First-principles data

At the HSE06 on r2SCAN geometries level, an O atom (bonded to 2 In and 1 Zn; 3.91 Å from the defect) at an O vacancy (charge +2; the missing O was bonded to 2 In and 1 Ga; nearest metals In at 2.1 Å, In at 2.3 Å, Ga at 2.7 Å, Ga at 3.3 Å and Ga at 3.9 Å) in amorphous InGaZnO4 of low density (4.75 g/cm³) (remark: such values missed their lab check; a learned potential made the glass) shows an oxygen-17 quadrupolar coupling C_Q of 4.11 MHz.